First-principles data

Within r2SCAN+rVV10, Sr₂Bi₂Te₅ (No. 164) is found to have a ΔE(VB1–VB2) of 0.61 eV.

Within DFT-r2SCAN, Y₆SbAs₂P₃ (No. 12) is found to have an EFG tensor eigenvalue Vzz for Sb of 1.69 ×10²¹ V/m², an asymmetry parameter of the electric field gradient at Sb of 0.36, a Sb NQCC (absolute value) of 22.2 MHz, a highest Sb NQR frequency of 6.51 MHz, an EFG tensor eigenvalue Vzz for As of 0.57 ×10²¹ V/m² and an asymmetry parameter of the electric field gradient at As of 0.03.